crystal  case  theory  remark  TS energy relative to separated reactants [eV]  activation barrier relative to the adsorbed state [eV]  ΔE$_{TS}$ = E$_{TS}$(with inhibitor) − E$_{TS}$(without inhibitor), best site on each surface [eV]  ΔE, separated reactants → adsorbed products [eV]  E(separated products) − E(separated reactants) [eV]
amorphous Si$_3$N$_4$ with surface densities of 4.3 NH$_2$ and 4.3 NH per nm²  reaction N-H* + HfCl4 → N-HfCl3* + HCl at a full inhibitor layer of octylphosphonic acid (bound by OctPO3H2 + NH2* → PC8H18O3* + NH3; 4.3 per nm²), less one molecule per cell,, supercell area of 1.16 nm²  ωB97M-V//r2SCAN+rVV10  not checked against measurements; its edge-sharing tetrahedra may be unusually reactive; one patch of a glass that a learned potential made; the reference layer relaxed to a lower form; the slab has a lower form  0.90  1.32  2.22  0.63  0.64